{"compound": "rhombohedral SnPd4Y2(10-11) surface", "space_group": "No. 166", "system": "11.6 Å slab", "method": "TM", "remark": "doubtful: it includes the strain energy of another functional's geometry", "γ_surf [J m⁻²]": 1.5}
{"compound": "tetragonal ordered AlP0.25As0.5Sb0.25(100) surface", "space_group": "No. 121", "system": "8.6 Å slab", "method": "r2SCAN meta-GGA", "γ_surf [J m⁻²]": 1.2}
{"compound": "K2NbCl6", "space_group": "P-3m1", "system": "(10-10) surface, 11.9 Å film", "method": "r2SCAN+SOC", "γ_surf [J m⁻²]": 0.1}
{"compound": "tetragonal Sn2Rh2Sr(100) surface", "space_group": "No. 139", "system": "4.4 Å slab", "method": "rev-vdW-DF2", "remark": "doubtful: it includes the strain energy of another functional's geometry", "γ_surf [J m⁻²]": 1.0}